DFT results

Compound  Case  Method  Remark  Result
a-In–Ga–Zn–O with cation ratio In:Ga:Zn = 1:2:1  O atom (bonded to 1 In and 2 Ga; 3.04 Å from the defect) at interstitial H (charge -1; as H on metal; nearest metals Ga at 1.7 Å, In at 2.1 Å, Zn at 3.5 Å, Ga at 3.6 Å and Ga at 3.8 Å)  r²SCAN  such values missed their lab check; a learned potential made the glass; usually not the lowest form at this charge; includes a lasting rearrangement of the glass  nuclear quadrupole coupling constant C_Q of ¹⁷O -3.64 MHz; quadrupolar asymmetry parameter η$_Q$ 0.58
amorphous indium gallium oxide with an atomic In:Ga ratio of 1:5  O atom (bonded to 3 Ga; 3.70 Å from the defect) (the lower in coupling of 2 such) at an O vacancy holding one H (charge -1; as H on metal; the missing O was bonded to 4 Ga; nearest metals Ga at 1.4 Å, Ga at 1.8 Å, Ga at 2.3 Å, Ga at 2.5 Å and Ga at 3.3 Å)  r²SCAN  such values missed their lab check; a learned potential made the glass; it may ionize in a larger cell; metals trap two of the electrons, and in HSE06 such forms are almost never as stable as charge +1  nuclear quadrupole coupling constant C_Q of ¹⁷O 3.23 MHz; quadrupolar asymmetry parameter η$_Q$ 0.74
a-In–Ga–Zn–O with cation ratio In:Ga:Zn = 1:1:2  O atom (bonded to 2 In and 2 Zn; 3.24 Å from the defect) at an O vacancy (charge +2; the missing O was bonded to 2 In and 2 Zn; nearest metals Zn at 2.3 Å, In at 2.3 Å, In at 2.4 Å, Zn at 2.9 Å and Zn at 3.2 Å)  r²SCAN  such values missed their lab check; a learned potential made the glass; includes a lasting rearrangement of the glass; the sign means little, as η is near 1  nuclear quadrupole coupling constant C_Q of ¹⁷O 2.10 MHz; quadrupolar asymmetry parameter η$_Q$ 0.93
amorphous indium gallium oxide with an atomic In:Ga ratio of 1:2  O atom (bonded to 1 In and 2 Ga; 3.99 Å from the defect) at interstitial H (charge -1; as a hydroxyl; nearest metals Ga at 2.4 Å, Ga at 2.6 Å, In at 2.7 Å, Ga at 2.9 Å and In at 2.9 Å)  LAK on r²SCAN geometries  such values missed their lab check; a learned potential made the glass; metals trap two of the electrons, and in HSE06 such forms are almost never as stable as charge +1; includes a lasting rearrangement of the glass  nuclear quadrupole coupling constant C_Q of ¹⁷O 5.70 MHz
a-In–Ga–Zn–O with cation ratio In:Ga:Zn = 2:3:1  O atom (of a hydroxyl; neighbours Ga at 2.00 Å (which has 5 O), In at 2.14 Å (6 O); H at 1.022 Å; 1.02 Å from the defect) at interstitial H (charge -1; as a hydroxyl; nearest metals In at 2.3 Å, Ga at 2.5 Å, Ga at 2.6 Å, Ga at 2.7 Å and Zn at 3.0 Å)  HSE06 on r²SCAN geometries  such values missed their lab check; a learned potential made the glass; metals trap two of the electrons, and in HSE06 such forms are almost never as stable as charge +1; includes a lasting rearrangement of the glass  nuclear quadrupole coupling constant C_Q of ¹⁷O 5.38 MHz; quadrupolar asymmetry parameter η$_Q$ 0.19
amorphous indium zinc oxide with an atomic In:Zn ratio of 2:1  O atom (bonded to 2 In and 2 Zn at 1.93 to 2.42 Å), defect-free, quenched sample 6  r²SCAN with semicore states  such values missed their lab check; a learned potential made the glass  nuclear quadrupole coupling constant C_Q of ¹⁷O 5.73 MHz
a-In–Ga–Zn–O with cation ratio In:Ga:Zn = 5:1:3  O atom (bonded to 3 In and 1 Zn; 3.10 Å from the defect) at an O vacancy holding one H (charge -1; as H on metal; the missing O was bonded to 2 In, 1 Ga and 1 Zn; nearest metals Ga at 1.8 Å, In at 2.1 Å, In at 2.2 Å, Zn at 2.2 Å and In at 3.5 Å)  HSE06 on r²SCAN geometries  such values missed their lab check; a learned potential made the glass; it may ionize in a larger cell; metals trap two of the electrons, and in HSE06 such forms are almost never as stable as charge +1  nuclear quadrupole coupling constant C_Q of ¹⁷O -1.70 MHz
amorphous gallium zinc oxide with an atomic Ga:Zn ratio of 2:1  O atom (bonded to 2 Ga and 1 Zn; to 2 Ga without the defect; 3.81 Å from the defect) at an O vacancy holding two H (charge 0; as two H on metals; the missing O was bonded to 2 Ga and 1 Zn; nearest metals Ga at 1.7 Å, Zn at 1.8 Å, Ga at 2.1 Å, Ga at 3.0 Å and Ga at 3.3 Å)  r²SCAN  such values missed their lab check; a learned potential made the glass  nuclear quadrupole coupling constant C_Q of ¹⁷O -5.25 MHz; quadrupolar asymmetry parameter η$_Q$ 0.87